First-principles data

Ir(acac)(CO)2 adsorbed on Ir(111) precovered with 1.2 acac per nm² (1.61 nm² cell, acac: acetylacetonate) was studied in rev-vdW-DF2, where its net Bader charge of the adsorbate equals -0.28 e, its work function shift upon adsorption equals -0.19 eV and its harmonic ν_max of the adsorbate equals 3113 cm-1.
HfF4 adsorbed on non-crystalline SiO2 after drying, with strained, exposed Si atoms and 1.4 free OH per square nanometre (undissociated, 0.69 molecules/nm²) was studied in r²SCAN+rVV10 (remark: partly dissociated, with a bond stretched by over 18%; one small patch, and a learned potential made the glass; the surface is metastable, as it has a lower form; at best metastable, as a reacted form is lower in r2SCAN+rVV10), where its net Bader charge of the adsorbate equals -0.18 e and its vacuum level shift upon adsorption equals -0.01 eV.
H(ads) on Ru(0001) with an existing CO coverage of 3.8 nm⁻² (cell cross-section 1.59 nm^2) was studied in rev-vdW-DF2, where its net Bader charge of the adsorbate equals -0.25 e, its work function shift upon adsorption equals 0.00 eV and its harmonic ν_max of the adsorbate equals 1104 cm-1.
Within r²SCAN+rVV10, HNMe2 adsorbed on hydroxylated α-Al2O3(0001), with 15.3 bridging OH per nm² (coverage 0.73 per nm², intact) is found to have a net Bader charge of the adsorbate of 0.02 e and a vacuum level shift upon adsorption of -0.09 eV.
Within rev-vdW-DF2, H adatom on the Mo(110) surface with an initial C areal density of 11.6 nm⁻² (cell cross-section 1.12 nm^2) (remark: the surface itself rearranges; the layer has a lower arrangement that the search missed; the search may have missed a lower arrangement of the layer; may include a further rebuilding of the surface) is found to have a net Bader charge of the adsorbate of -0.41 e, a work function shift upon adsorption of 0.03 eV and a harmonic ν_max of the adsorbate of 1318 cm-1.
Rh(C2H4)2Cp adsorbed on Rh(111) precovered with 5.1 O per nm² (cell cross-section 1.57 nm^2) was studied in rev-vdW-DF2, where its net Bader charge of the adsorbate equals 0.40 e, its work function shift upon adsorption equals -1.37 eV and its harmonic ν_max of the adsorbate equals 3156 cm-1.
CO on the unpassivated, Ti-terminated (111) surface of TiN (undissociated, 1.08 molecules/nm²) was studied in r²SCAN+rVV10 (remark: the slab's magnetism is unchecked; the slab's magnetism is probably much exaggerated), where its net Bader charge of the adsorbate equals -1.70 e, its Δφ upon adsorption equals 0.05 eV and its adsorbate magnetic moment, Hirshfeld spin analysis, magnitude equals 0.01 Bohr magnetons.
MoOCl4 on a Si(100)-(2×1) slab whose dimer atoms each carry one H (undissociated, 0.85 molecules/nm²) was studied in r²SCAN+rVV10 (remark: partly dissociated, with a bond stretched by over 18%; at best metastable, as a reacted form is lower in r2SCAN+rVV10; a bond of the surface opens), where its net Bader charge of the adsorbate equals -1.65 e, its vacuum level shift upon adsorption equals 1.03 eV and its adsorbate magnetic moment, Hirshfeld spin analysis, magnitude equals 1.97 Bohr magnetons.